Calculated properties

Compound, Space group, Case, Functional, Remark, Result
amorphous In-Ga-Zn-O (In:Ga:Zn = 2:1:1), -, "In atom (bonded to 5 O; 3.41 Å from the defect) at interstitial H (charge -1; as H on metal; nearest metals In at 1.7 Å, Zn at 2.3 Å, Ga at 3.0 Å, In at 3.4 Å and In at 3.4 Å)", r2SCAN, "not checked against measurements; a learned potential made the glass; usually not the lowest form at this charge; without the cell's charged background, about 0.2 eV higher per unit of positive charge; with the core hole its sign may differ", initial-state In 1s core-level binding energy shift relative to the In average in the defect-free film -0.14 eV; change in the atom's initial-state In 1s binding energy on introducing the defect 0.01 eV
adsorbate-free W(110) surface, -, "ordered monolayer of the phosphonic acid C10H6F17O3P (R-PO(OH)2 → RPO3* + H2, R = 1H,1H,2H,2H-perfluorodecyl), surface density 3.54 molecules per nm², 1 in each cell", optB88-vdW on rev-vdW-DF2 geometries, this kind of calculation missed its lab check; such changes were mostly too negative; noisy by about 0.05 eV, work function change upon coating 0.34 eV
gas-phase dissociative ionization e⁻ + Ir(thd)(CO) → Ir(thd) + CO⁺ + 2 e⁻, -, "thd: 2,2,6,6-tetramethyl-3,5-heptanedionato", PBE0-D3(BJ)//ωB97X-D3(BJ), not checked against measurements, thermodynamic threshold (T = 0 K) 17.25 eV
gas-phase reaction As(NEt2)3 + NH3 → As(NH2)(NEt2)2 + HNEt2, -, -, r2SCAN-D4//PBE0-D3(BJ), not checked against measurements; the barrier from the reactants' complex may be much higher, one-step barrier height in enthalpy at 298 K with respect to the free reactants 114.3 kJ/mol
amorphous SiO₂ with 4.1 OH/nm², -, "band of the antisymmetric deformation of CH3 bonded to N (4 modes per cell) at the reacting site before the step O-H* + O-SiMe2(NMe2)* → (O)2SiMe2* + HNMe2 (earlier: SiMe2(NMe2)2 binds at O-H and loses NMe2 as HNMe2), slab model with a cell area of 1.5 nm²", r2SCAN+rVV10, "such values missed their lab check in r2SCAN+rVV10; one small patch, and a learned potential made the glass", lowest harmonic frequency in the band 1473 cm⁻¹; ω_harm (highest mode of the band) 1510 cm⁻¹
amorphous Al2O3 with 7.2 F per nm², -, "reaction F* + MoOCl4 → Cl* + MoOFCl3, 1.11 nm² cell", optB88-vdW//r2SCAN+rVV10, not checked against measurements; one patch of a glass that a learned potential made; the slab has a lower form, adsorbed-product state energy with respect to the isolated reactants -0.43 eV; overall energy change of reaction from isolated reactants to isolated products 0.13 eV; reaction energy for desorption of the gaseous product 0.56 eV
bixbyite In2O3, Ia-3, interstitial Ag, r2SCAN with HSE06 band edges + a hydrogenic model with r2SCAN's band mass, a lower state may be missing; less sure for a partly filled d or f shell; the host's gap may be too narrow, trap level Et − Ev (+1/0) 2.58 eV; trap depth Ec − Et (+1/0) 0.03 eV
Pt substituted at the Ta position in non-crystalline Ta₃₆Si₁₄N₅₀, -, averaged over the different sites, r2SCAN, a learned potential made the glass, net Bader charge of Pt -0.06 e; atoms-in-molecules (AIM) volume of Pt 17.4 Å^3; μ(Pt) 0.0 Bohr magnetons; first-neighbour distance of the Pt atom 2.06 Å
"model native oxide of W: a-WO₃, 4.1 OH nm⁻²", -, "reaction O-[C3H9Si]* + MoO2Cl2 → O-MoOCl2(O[C3H9Si])* at a full inhibitor layer of (dimethylamino)trimethylsilane (bound by SiMe3(NMe2) + H* → SiC3H9* + C2H7N; 2.7 per nm²), less one molecule per cell,, 1.46 nm² periodic slab model", rev-vdW-DF2//r2SCAN+rVV10, not checked against measurements; one patch of a glass that a learned potential made, transition-state energy referenced to the reactants at infinite separation 0.83 eV; Ea from the adsorbed state 1.43 eV; adsorbed-product state energy with respect to the isolated reactants -0.61 eV
monoclinic hafnium(IV) oxide, P2₁/c, "interstitial H atom (Hᵢ), charge 0, spin 1/2, about C1 symmetry, nucleus: Hf with 7 O at 2.04 to 2.25 Å, 4.29 Å from the atom with the most spin", HSE06, this charge is never the stable one; the isotropic part lacks core polarization, isotropic hyperfine coupling constant of ¹⁷⁷Hf 15.3 MHz; ¹⁷⁷Hf dipolar HFC A_dip (A∥ = A_iso + 2A_dip) 1.10 MHz
bare Cu(111) slab, -, "surface Cu atom (bonded to 9 Cu, and to Ge of the adsorbate; level with the adsorbate-free surface's top heavy atom; one of 2 alike) beside intact adsorbed Ge2H6, coverage 1.14 × 10¹⁴ cm⁻²", RPBE ΔSCF on r2SCAN+rVV10 geometries, "its lab check passed, but had no case like this; partly dissociated, with a bond stretched by over 18%; at best metastable, as a reacted form is lower", "Cu 2p3/2 BE (vs. EF, one-point calibration to experiment) 932.63 eV; Cu 2p3/2 binding energy shift relative to the substrate peak -0.18 eV"
polar orthorhombic (Pca21) ZrO2 with La on 3.12% of the cation sites and Ta on 3.12% of the cation sites, -, "stress-free, one quasi-random Zr30LaTaO64 cell", LDA, not checked against measurements, average ion-clamped dielectric constant ε∞ 5.51